cubic Rh in Fm-3m, No. 225, decohesion at a (111) layer of zirconium atoms substituting for rhodium, Zr areal density 4.0 nm⁻², i.e. 1 per 4 in-plane primitive cells, uncharged cell, interlayer spacing 2.19 Å at the cut by r²SCAN+rVV10 on r²SCAN geometries (remark: not checked against measurements; r2SCAN probably overstates the clean faces' magnetism) → change in unrelaxed cleavage energy per Zr atom with respect to the pristine crystal -0.07 eV, maximum traction under rigid separation (estimated at the r2SCAN peak-traction opening) 35.0 GPa, relative change in cohesive strength vs. the pure crystal (estimated at the r2SCAN peak-stress separation) -5.7 %